With B3LYP-D4/C-PCM, we obtain for the second saddle point along the path for aqueous-phase Si–N cleavage by OH⁻ in a Si(OH)3–NHSi(NH2)3 cluster representing silicon nitride (3 further explicit waters, etchant at 1 mol/L, associative path; at this point: H transfer) a silicon–nitrogen separation along the bond to the leaving group of 1.933 Å and a magnitude of the unstable-mode frequency of 1086 cm-1.
With B3LYP-D4/C-PCM, we obtain for the fourth intermediate in the aqueous cleavage of the Si-N bond of SiF3-NHSi(OH)3 (a cluster model of silicon nitride) by water (helped by H3PO4) (3 further explicit waters, etchant at 1 mol/L, associative path; at this point: adduct) a silicon–nitrogen separation along the bond to the leaving group of 1.995 Å.
Calculations on the fourth transition state in the aqueous cleavage of the Si-N bond of SiF3-NHSi(NH2)3 (a cluster model of silicon nitride) by F⁻ (3 further explicit waters, etchant at 1 mol/L, associative path; at this point: H transfer) with B3LYP-D4/C-PCM yield a silicon–nitrogen separation along the bond to the leaving group of 1.947 Å and a magnitude of the unstable-mode frequency of 878 cm-1.
Calculations on the sixth intermediate in the aqueous cleavage of the Si-N bond of Si(NH2)3-N(SiH3)2 (a cluster model of silicon nitride) by HF with H3PO4 (3 further explicit waters, etchant at 1 mol/L, its parts already together, associative path; at this point: adduct) with B3LYP-D4/C-PCM yield a silicon–nitrogen separation along the bond to the leaving group of 1.814 Å.